{"compound": "β-Si3N4", "system": "Si self-interstitial (Si_i), charge -1, spin 1/2, about Cs symmetry, nucleus: N with 3 Si at 1.74 to 1.76 Å, 3.07 Å from the atom with the most spin, mean of 2 alike", "method": "hybrid DFT (HSE06)", "isotropic hyperfine parameter A_iso of ¹⁴N [MHz]": 3.61, "nitrogen-14 anisotropic hyperfine parameter (A∥ − a)/2 [MHz]": 0.88, "e²Qq/h (¹⁴N) [MHz]": -2.42, "quadrupole asymmetry parameter": 0.03, "spin density integrated over the atom's Voronoi cell [electrons]": 0.023, "integrated s spin density inside the atomic PAW sphere [electrons]": 0.001}
{"compound": "hexagonal GaN", "system": "vacancy–Sn defect pair (VGa–SnGa), charge -1, spin 1/2, about C1 symmetry, nucleus: N with 4 Ga at 1.94 to 1.96 Å, 2.97 Å from the atom with the most spin, the higher in isotropic coupling's size of 2 such", "method": "hybrid DFT (HSE06)", "isotropic hyperfine parameter A_iso of ¹⁴N [MHz]": 5.12, "nitrogen-14 anisotropic hyperfine parameter (A∥ − a)/2 [MHz]": 2.07, "e²Qq/h (¹⁴N) [MHz]": -0.05, "spin density integrated over the atom's Voronoi cell [electrons]": 0.036, "integrated s spin density inside the atomic PAW sphere [electrons]": 0.002, "p-projected spin magnetization within the atom's PAW sphere [electrons]": 0.026}
{"compound": "wurtzite AlN", "system": "N vacancy (VN), charge 0, spin 1/2, about Cs symmetry, nucleus: N with 4 Al at 1.88 to 1.89 Å, 1.88 Å from the atom with the most spin", "method": "DD-PBE0 on HSE06 geometries", "isotropic hyperfine parameter A_iso of ¹⁴N [MHz]": 25.2, "nitrogen-14 anisotropic hyperfine parameter (A∥ − a)/2 [MHz]": 2.68, "e²Qq/h (¹⁴N) [MHz]": -0.10, "spin density integrated over the atom's Voronoi cell [electrons]": 0.059}